Simulation summary

compound  symmetry  theory  remark  conduction-band effective mass [m_e]
GeO7Sc2Sn  #8  MGGAC  -  0.51
HfZr2S2Se4  P3m1  rVV10  -  0.53
Cs2NaAlBr5F  I4mm  r2SCAN meta-GGA  -  0.38
Al5N2P3  #160  GAM  -  0.21
sodium platinum sulfide (Na2PtS2)  #71  DFT (PBEsol)  doubtful  0.39
mercury thallium lead bromide (HgTl2PbBr4)  #12  PBEsol+D3(BJ)  -  0.32
CdSe4TeZn4  #44  r2SCAN+rVV10  -  0.11
As2Ga7P5  #160  SCAN+rVV10  -  0.20
Cs3SbTe3  #160  r2SCAN meta-GGA  -  0.51
KBa2AsO5  Immm  r2SCAN meta-GGA  -  0.53
SnPt2S2Se4  C2  HSE06+D3(BJ)  doubtful  0.48
magnesium mercury zinc sulfide (Mg2HgZn5S8)  #156  r2SCAN+rVV10  -  0.25
Cs2SeI4  I4/mmm  r2SCAN+D4  -  0.58
potassium praseodymium yttrium sulfide (K3Pr2YS6)  #12  HSE06 hybrid DFT  -  0.61
silver lead chloride (AgPbCl3)  #6  r2SCAN meta-GGA  -  0.85
Cd2InKSe3Te  #8  r2SCAN meta-GGA  -  0.15